Computed values

Calculations on the isolated neutral Y–W diatomic system (lowest electronic state found, head-on collision, by centre-of-mass energy) with scalar-relativistic r²SCAN (remark: not checked against measurements) yield a r_min at 300 eV of 0.938 Å, a r_min at 1000 eV of 0.699 Å and a r_min at 3000 eV of 0.516 Å.
With ωB97M(2)//PBE0-D3(BJ), we obtain for the gas-phase reaction [Cd(NH2)2]2 → 2 Cd(NH2)2 (remark: not checked against measurements) a ΔH_diss at 298 K of 126.1 kJ mol⁻¹.
With optB88-vdW//rev-vdW-DF2, we obtain for adsorbed N2 on Si-terminated TaSi2(10-12) (remark: the same calculation in rev-vdW-DF2 missed its lab check on binding energies) a Gibbs adsorption energy within the harmonic approximation at 200 °C and 10 Pa of 0.73 eV, a Gibbs adsorption energy within the harmonic approximation at 300 °C and 10 Pa of 0.95 eV and a Gibbs adsorption energy within the harmonic approximation at 400 °C and 10 Pa of 1.17 eV.
Calculations on Mg_Ti in tetragonal SrTiO3 (I4/mcm, #140) (charge -1, spin 1/2, about C1 symmetry, nucleus: O with 1 Ti at 1.82 Å, 1 Mg at 2.03 Å and 3 Sr at 2.61 to 2.83 Å, 2.94 Å from the atom with the most spin) with r²SCAN on HSE06 geometries (remark: this charge is never the stable one; some of the distortion may be the host's own; in a test radical the isotropic part was over 25% off the all-electron value) yield an isotropic hyperfine parameter a for ¹⁷O of -6.45 MHz and an axial component of the ¹⁷O hyperfine tensor, (A∥ − A_iso)/2 of -5.72 MHz.